* clean TiN (100) facet, bis(cyclopentadienyl)dihydridomolybdenum adsorbed on a full inhibitor layer of acetylacetone (enol) (bound by Hacac → C5H7O2* + ½ H2; 3.4 per nm²), less one molecule per cell,, 1.78 nm² cell: transition-state theory on optB88-vdW//r2SCAN+rVV10 (remark: not checked against measurements; with estimated vibrations) Arrhenius E_des for intact molecular desorption at 250 °C 0.54 eV, log10 k_des (k_des in s⁻¹) for desorption of the intact molecule at 150 °C 10.6, log10 k_des (k_des in s⁻¹) for desorption of the intact molecule at 250 °C 11.9, log10 k_des (k_des in s⁻¹) for desorption of the intact molecule at 350 °C 12.7
* a-TiO₂ slab with 4.1 surface OH per nm², MoO2Cl2 adsorbed on a full inhibitor layer of ethanol (bound by EtOH + OH* → C2H5O* + H2O; 4.1 per nm²), less one molecule per cell,, 1.46 nm² cell: transition-state theory on rev-vdW-DF2//r2SCAN+rVV10 (remark: not checked against measurements; one patch of a glass that a learned potential made; with estimated vibrations) Arrhenius E_des for intact molecular desorption at 400 °C 1.18 eV, log10 k_des (k_des in s⁻¹) for desorption of the intact molecule at 250 °C 6.5, log10 k_des (k_des in s⁻¹) for desorption of the intact molecule at 400 °C 9.0, log10 k_des (k_des in s⁻¹) for desorption of the intact molecule at 550 °C 10.6
* clean (111) facet of Cu, methoxo(methyl)bis(methylcyclopentadienyl)hafnium adsorbed on a full inhibitor layer of 3-hexyne (bound by hexyne → C6H9* + ½ H2; 2.7 per nm²), less one molecule per cell,, 1.48 nm² cell: transition-state theory on optB88-vdW//r2SCAN+rVV10 (remark: not checked against measurements; with estimated vibrations) Arrhenius E_des for intact molecular desorption at 250 °C 1.05 eV, log10 k_des (k_des in s⁻¹) for desorption of the intact molecule at 150 °C 6.2, log10 k_des (k_des in s⁻¹) for desorption of the intact molecule at 250 °C 8.6, log10 k_des (k_des in s⁻¹) for desorption of the intact molecule at 350 °C 10.2
* dried amorphous SiO₂ surface exposing strained Si sites (free OH density 1.4 nm⁻²), PCl3 adsorbed, 1.45 nm² cell: transition-state theory on HSE06-D3(BJ)//r2SCAN+rVV10 (remark: not checked against measurements; one patch of a glass that a learned potential made; the slab has a lower form) Arrhenius E_des for intact molecular desorption at 250 °C 0.61 eV, log10 k_des (k_des in s⁻¹) for desorption of the intact molecule at 150 °C 8.7, log10 k_des (k_des in s⁻¹) for desorption of the intact molecule at 250 °C 10.1, log10 k_des (k_des in s⁻¹) for desorption of the intact molecule at 350 °C 11.1, log10 k_des (k_des in s⁻¹) for desorption of the intact molecule at 450 °C 11.7